crystal  space group  system  theory  result  experiment
Cd6Te5S  P3m1  neutral point defect V_{Cd}  r2SCAN+rVV10  change in net magnetic moment per vacancy 0.00 μ_B  -
LiAgCdGeS4  I-4  -  r2SCAN  volumetric mass density 4.03 g cm⁻³; decomposition energy ΔEd (compound minus competing phases) -1 meV/atom; atomization energy per atom 3.38 eV per atom  -
Sc3V7C8  I4/m  -  PBEsol  bulk modulus B 217 GPa  -
Cr5Si2B6  Amm2  -  r2SCAN  formation enthalpy -0.30 eV per atom  -
Li5Ga4Al11O10N10  Pmc21  -  HSE06  atomic volume 10.4 Å3/atom  -
TlIn7P8  Fmm2  -  r2SCAN+rVV10  total magnetic moment per atom 0.00 μ_B/atom  -
Ba2BeSiO2N2  Cmc21  -  r2SCAN+rVV10  total magnetic moment per atom 0.00 μ_B/atom  -
(1 1 0) Ca3Lu2Ge5 surface  Pnma  -  r2SCAN  surface formation energy 0.88 J/m^2  -
ScMgV2Al3  P-6m2  -  r2SCAN  volumetric mass density 3.50 g cm⁻³; atomization energy per atom 3.87 eV per atom; density of states at the Fermi level 0.609 per eV per atom  -
(0001) Ta9Sn3N4 surface  P63/mcm  -  PBEsol  surface formation energy 0.16 J/m^2  -
Gd3Al5O12  Ia-3d  -  HSE06  theoretical Eg 5.99 eV  optical gap 5.87 eV (garnet, UV/vis absorption)
NaCuHgHfO4  P2/c  -  r2SCAN  theoretical direct gap Eg^dir 2.05 eV  -
BaC2O2N2  R-3c  -  G₀W₀@r2SCAN  smallest vertical quasi-particle gap at the G₀W₀ level with an r²SCAN reference 7.24 eV; lowest direct bandgap relative to the fundamental bandgap (one-shot GW from r2SCAN) 0.04 eV  -
CsNaSe  P4/nmm  -  r2SCAN+rVV10  formation enthalpy -1.34 eV per atom  -
(4 1 1) NbNi8 surface  I4/mmm  -  PBEsol  surface formation energy 2.67 J/m^2  -
Ca4Al2Sb2Se3  P-3m1  neutral point defect V_{Se}  r2SCAN  change in net magnetic moment per vacancy 0.00 μ_B  -